DFT results

Crystal & Case & Method & Remark & Result \\
\hline
perovskite SrTiO3 with 1 La for Sr and 1 Al for Ti in 4 formula units & lowest arrangement found, (111) film clamped to the lattice of SrRuO3, space group P1, pseudocubic axes a ≤ b ≤ c & r2SCAN+rVV10 & not checked against measurements; functionals disagree on how polar it is; for one orientation of the dopants; omits the quantum motion that keeps real SrTiO3 non-polar; includes local shifts around the defects & mean polar displacement of Ti along a 0.002 Å; mean polar displacement of Ti along b 0.021 Å; mean polar displacement of Ti along c 0.006 Å \\
anatase TiO2 with 2 Sc for Ti and 1 Mo for Ti in 8 formula units & lowest arrangement found, stress-free, space group Cm, the ideal anatase cell's axes a ≤ b & GGA-PBEsol & not checked against measurements; includes local shifts around the defects & mean polar displacement of Ti along a 0.000 Å; mean polar displacement of Ti along b 0.021 Å; mean polar displacement of Ti along c 0.016 Å \\
(Ba, F) co-doped rutile TiO$_2$ with 1 Ba replacing Ti and 2 F replacing O in 16 formula units & lowest-energy configuration in the search, zero-stress geometry, symmetry P1, a ≤ b along the parent rutile axes & LDA & not checked against measurements; the rutile cell is partly reconstructed; the rutile cell can't hold a distortion that may lower it; undoped rutile TiO2 comes out much too soft; includes local shifts around the defects & mean polar displacement of Ti along a 0.015 Å; mean polar displacement of Ti along b 0.053 Å; mean polar displacement of Ti along c 0.025 Å \\
Sr-site-substituted SrTiO$_3$ in the perovskite structure (1 Ba per 4 f.u.) & (111) film at 0% biaxial strain, space group Pm, pseudocubic axes a ≤ b ≤ c & r2SCAN+rVV10 & not checked against measurements; for one orientation of the dopants; omits the quantum motion that keeps real SrTiO3 non-polar; includes local shifts around the defects & mean polar displacement of Ti along a 0.046 Å; mean polar displacement of Ti along b 0.062 Å; mean polar displacement of Ti along c 0.062 Å \\
Al-doped rutile TiO$_2$ with 2 Al replacing Ti and 1 O vacancy per 8 formula units & lowest-energy arrangement considered, +1% biaxial epitaxial strain, (001) film, space group Cm, No. 8, ideal rutile axes ordered a ≤ b & r2SCAN+rVV10 & not checked against measurements; undoped rutile TiO2 comes out much too soft; includes local shifts around the defects & mean polar displacement of Ti along a 0.044 Å; mean polar displacement of Ti along b 0.044 Å; mean polar displacement of Ti along c 0.041 Å; ionic polarization from formal charges 13.5 μC/cm² \\
anatase-structured TiO$_2$–SiO$_2$ ordered as a (001) superlattice & 3 and 1 cation planes in turn, stress-free, space group C2, the ideal anatase cell's axes a ≤ b & r2SCAN+rVV10 & not checked against measurements & mean polar displacement of Ti along a 0.013 Å; mean polar displacement of Ti along b 0.013 Å; mean polar displacement of Ti along c 0.000 Å; ionic polarization from formal charges 2.0 μC/cm² \\
a (100) superlattice of rutile TiO2 and HfO2 & 2 and 2 cation planes in turn, stress-free, space group Pc, the ideal rutile cell's axes & LDA & not checked against measurements; undoped rutile TiO2 comes out much too soft & mean polar displacement of Ti along a 0.000 Å; mean polar displacement of Ti along b 0.001 Å; mean polar displacement of Ti along c 0.189 Å \\
rutile-structured TiO$_2$ with Ti-site co-substitution of 1 Al and 1 Ta per 8-f.u. supercell & lowest-energy arrangement considered, 0% biaxial epitaxial strain, (001) film, space group Cm, No. 8, ideal rutile axes ordered a ≤ b & LDA & not checked against measurements; undoped rutile TiO2 comes out much too soft; includes local shifts around the defects & mean polar displacement of Ti along a 0.017 Å; mean polar displacement of Ti along b 0.017 Å; mean polar displacement of Ti along c 0.033 Å \\
beryllium- and antimony-doped TiO$_2$ anatase (1 Be and 2 Sb in place of titanium in 8 formula units) & lowest-energy configuration found, zero stress, space group P1, axes of the ideal anatase cell with a ≤ b & LDA & not checked against measurements; includes local shifts around the defects & mean polar displacement of Ti along a 0.020 Å; mean polar displacement of Ti along b 0.001 Å; mean polar displacement of Ti along c 0.047 Å; ionic polarization from formal charges 15.1 μC/cm² \\
Ruddlesden-Popper Sr3Ti2O7 with 2 Hf for Ti in 2 formula units & lowest arrangement found, stress-free, space group Cc, the ideal Ruddlesden-Popper cell's axes a ≤ b & LDA & not checked against measurements; includes local shifts around the defects & mean polar displacement of Ti along a 0.060 Å; mean polar displacement of Ti along b 0.060 Å; mean polar displacement of Ti along c 0.058 Å \\
anatase TiO$_2$ co-doped with 1 Al on Ti and 1 F on O sites per 8 formula units & lowest-energy configuration found, zero stress, space group Cm, ideal anatase axes with a ≤ b & GGA-PBEsol & not checked against measurements; includes local shifts around the defects & mean polar displacement of Ti along a 0.018 Å; mean polar displacement of Ti along b 0.000 Å; mean polar displacement of Ti along c 0.050 Å; ionic polarization from formal charges 7.7 μC/cm² \\
Ca-doped rutile TiO$_2$ with 1 Ca replacing Ti and 2 interstitial H per 8 formula units & space group Cm, lowest-energy configuration sampled, fully relaxed at zero pressure, a ≤ b in the parent rutile frame & r2SCAN+rVV10 & not checked against measurements; undoped rutile TiO2 comes out much too soft; includes local shifts around the defects & mean polar displacement of Ti along a 0.042 Å; mean polar displacement of Ti along b 0.015 Å; mean polar displacement of Ti along c 0.000 Å; ionic polarization from formal charges 7.9 μC/cm² \\
Sr-site-substituted SrTiO$_3$ in the perovskite structure (4 Ba per 8 f.u.) & one quasi-random cell, (001) film at -2% biaxial strain, space group P42mc, pseudocubic axes a ≤ b & r2SCAN+rVV10 & not checked against measurements; for one orientation of the dopants; omits the quantum motion that keeps real SrTiO3 non-polar; includes local shifts around the defects & mean polar displacement of Ti along a 0.000 Å; mean polar displacement of Ti along b 0.000 Å; mean polar displacement of Ti along c 0.177 Å \\
(V, N) co-doped rutile TiO$_2$ with 1 V replacing Ti and 1 N replacing O in 8 formula units & space group Cm, lowest-energy configuration sampled, fully relaxed at zero pressure, a ≤ b in the parent rutile frame & r2SCAN+rVV10 & not checked against measurements; undoped rutile TiO2 comes out much too soft; includes local shifts around the defects & mean polar displacement of Ti along a 0.007 Å; mean polar displacement of Ti along b 0.007 Å; mean polar displacement of Ti along c 0.061 Å \\
rutile-structured TiO$_2$ with Ti-site co-substitution of 2 Ga and 2 Ta per 8-f.u. supercell & space group Cm, lowest-energy configuration sampled, fully relaxed at zero pressure, a ≤ b in the parent rutile frame & r2SCAN+rVV10 & not checked against measurements; functionals disagree on whether it's polar; undoped rutile TiO2 comes out much too soft; includes local shifts around the defects & mean polar displacement of Ti along a 0.004 Å; mean polar displacement of Ti along b 0.004 Å; mean polar displacement of Ti along c 0.037 Å \\
rutile-type TiO$_2$ with 4 substitutional Ga on the Ti sublattice and 2 vacancies on the O sublattice per 8-formula-unit cell & lowest-energy configuration in the search, zero-stress geometry, symmetry P1, a ≤ b along the parent rutile axes & r2SCAN+rVV10 & not checked against measurements; the rutile cell is probably only metastable; undoped rutile TiO2 comes out much too soft; includes local shifts around the defects & mean polar displacement of Ti along a 0.056 Å; mean polar displacement of Ti along b 0.067 Å; mean polar displacement of Ti along c 0.077 Å; ionic polarization from formal charges 8.9 μC/cm² \\
Al-doped rutile TiO$_2$ with 2 Al replacing Ti and 1 O vacancy per 16 formula units & lowest-energy config. found, (100) film, ε$_{biaxial}$ = +2%, SG P1, ideal rutile a, b, c axes & GGA-PBEsol & not checked against measurements; the rutile cell can't hold a distortion that may lower it; undoped rutile TiO2 comes out much too soft; includes local shifts around the defects & mean polar displacement of Ti along a 0.038 Å; mean polar displacement of Ti along b 0.043 Å; mean polar displacement of Ti along c 0.077 Å \\
(110)-oriented TiO$_2$/ZrO$_2$ superlattice in the rutile structure & 1 and 1 cation planes in turn, stress-free, space group Pc, the ideal rutile cell's axes a ≤ b & GGA-PBEsol & not checked against measurements; undoped rutile TiO2 comes out much too soft & mean polar displacement of Ti along a 0.134 Å; mean polar displacement of Ti along b 0.134 Å; mean polar displacement of Ti along c 0.072 Å \\
rutile-structured TiO$_2$ with Ti-site co-substitution of 1 Al and 1 Ta per 8-f.u. supercell & (110) film with in-plane lattice fixed to RuO$_2$, most favorable arrangement found, space group Cm, No. 8, a ≤ b in the ideal rutile frame & GGA-PBEsol & not checked against measurements; for one orientation of the dopants; undoped rutile TiO2 comes out much too soft; includes local shifts around the defects & mean polar displacement of Ti along a 0.050 Å; mean polar displacement of Ti along b 0.050 Å; mean polar displacement of Ti along c 0.074 Å \\
a (111) superlattice of perovskite SrTiO3 and CaTiO3 & 1 and 1 cation planes in turn, stress-free, space group Pmn21, pseudocubic axes a ≤ b ≤ c & LDA & not checked against measurements; omits the quantum motion that keeps real SrTiO3 non-polar & mean polar displacement of Ti along a 0.000 Å; mean polar displacement of Ti along b 0.026 Å; mean polar displacement of Ti along c 0.026 Å \\
rutile TiO2 with 4 interstitial H and 1 Ti vacancy in 8 formula units & lowest arrangement found, stress-free, space group P1, the ideal rutile cell's axes a ≤ b & GGA-PBEsol & not checked against measurements; undoped rutile TiO2 comes out much too soft; includes local shifts around the defects & mean polar displacement of Ti along a 0.011 Å; mean polar displacement of Ti along b 0.067 Å; mean polar displacement of Ti along c 0.068 Å \\
Be-doped rutile TiO$_2$ with 1 Be replacing Ti and 1 O vacancy per 12 formula units & lowest-energy configuration in the search, zero-stress geometry, symmetry P1, a ≤ b along the parent rutile axes & GGA-PBEsol & not checked against measurements; undoped rutile TiO2 comes out much too soft; includes local shifts around the defects & mean polar displacement of Ti along a 0.006 Å; mean polar displacement of Ti along b 0.001 Å; mean polar displacement of Ti along c 0.068 Å \\
a (001) superlattice of perovskite SrTiO3 and BaTiO3 & 2 and 2 cation planes in turn, stress-free, space group Cm, pseudocubic axes a ≤ b & GGA-PBEsol & not checked against measurements; its symmetry isn't settled; omits the quantum motion that keeps real SrTiO3 non-polar & mean polar displacement of Ti along a 0.075 Å; mean polar displacement of Ti along b 0.075 Å; mean polar displacement of Ti along c 0.086 Å \\
Ga-substituted BaTiO$_3$ perovskite (2 Ga replacing Ti, 1 O vacancy, 8-f.u. cell) & stress-free P4mm structure, most stable ordering found, pseudocubic frame with a ≤ b ≤ c & GGA-PBEsol & not checked against measurements; includes local shifts around the defects & mean polar displacement of Ti along a 0.000 Å; mean polar displacement of Ti along b 0.000 Å; mean polar displacement of Ti along c 0.151 Å \\
(Er, F) co-doped rutile TiO$_2$ with 1 Er replacing Ti and 1 F replacing O in 8 formula units & space group Cm, lowest-energy configuration sampled, fully relaxed at zero pressure, a ≤ b in the parent rutile frame & GGA-PBEsol & not checked against measurements; undoped rutile TiO2 comes out much too soft; includes local shifts around the defects & mean polar displacement of Ti along a 0.007 Å; mean polar displacement of Ti along b 0.007 Å; mean polar displacement of Ti along c 0.007 Å; ionic polarization from formal charges 1.8 μC/cm² \\
Er-doped rutile TiO$_2$ with 2 Er replacing Ti and 1 O vacancy per 8 formula units & stress-free orthorhombic cell (Imm2), most stable ordering examined, axes of the rutile prototype with a ≤ b & r2SCAN+rVV10 & not checked against measurements; undoped rutile TiO2 comes out much too soft; includes local shifts around the defects & mean polar displacement of Ti along a 0.076 Å; mean polar displacement of Ti along b 0.076 Å; mean polar displacement of Ti along c 0.000 Å; ionic polarization from formal charges 10.0 μC/cm² \\
Ti-site-substituted BaTiO$_3$ in the perovskite structure (3 Hf per 8 f.u.) & one quasirandom supercell, relaxed to zero stress, Cm, pseudocubic axes chosen so that a ≤ b ≤ c & GGA-PBEsol & not checked against measurements; includes local shifts around the defects & mean polar displacement of Ti along a 0.052 Å; mean polar displacement of Ti along b 0.123 Å; mean polar displacement of Ti along c 0.123 Å \\
(001) superlattice composed of the perovskites SrTiO$_3$ and BaZrO$_3$ & 3 and 1 cation planes in turn, stress-free, space group Pc, pseudocubic axes a ≤ b & r2SCAN+rVV10 & not checked against measurements; omits the quantum motion that keeps real SrTiO3 non-polar & mean polar displacement of Ti along a 0.109 Å; mean polar displacement of Ti along b 0.109 Å; mean polar displacement of Ti along c 0.041 Å \\
N-doped rutile TiO$_2$ with 1 N replacing O and 1 interstitial H per 8 formula units & space group Cm, lowest-energy configuration sampled, fully relaxed at zero pressure, a ≤ b in the parent rutile frame & r2SCAN+rVV10 & not checked against measurements; undoped rutile TiO2 comes out much too soft; includes local shifts around the defects & mean polar displacement of Ti along a 0.067 Å; mean polar displacement of Ti along b 0.021 Å; mean polar displacement of Ti along c 0.000 Å; ionic polarization from formal charges 14.3 μC/cm² \\
Ruddlesden-Popper Sr$_3$Ti$_2$O$_7$ supercell (2 f.u.) containing 1 Al and 1 Nb on the Ti sublattice & lowest arrangement found, stress-free, space group Amm2, the ideal Ruddlesden-Popper cell's axes a ≤ b & GGA-PBEsol & not checked against measurements; includes local shifts around the defects & mean polar displacement of Ti along a 0.000 Å; mean polar displacement of Ti along b 0.000 Å; mean polar displacement of Ti along c 0.046 Å; ionic polarization from formal charges 1.2 μC/cm² \\
rutile TiO2 with 1 Al for Ti and 1 interstitial H in 8 formula units & lowest arrangement found, (001) film at -2% biaxial strain, space group P1, the ideal rutile cell's axes a ≤ b & LDA & not checked against measurements; undoped rutile TiO2 comes out much too soft; includes local shifts around the defects & mean polar displacement of Ti along a 0.024 Å; mean polar displacement of Ti along b 0.013 Å; mean polar displacement of Ti along c 0.039 Å; ionic polarization from formal charges 7.4 μC/cm² \\
rutile TiO2 with 1 Ge for Ti in 8 formula units & (110) film clamped to the lattice of MoO2, space group Cm, the ideal rutile cell's axes a ≤ b & LDA & not checked against measurements; for one orientation of the dopants; undoped rutile TiO2 comes out much too soft; includes local shifts around the defects & mean polar displacement of Ti along a 0.025 Å; mean polar displacement of Ti along b 0.025 Å; mean polar displacement of Ti along c 0.004 Å \\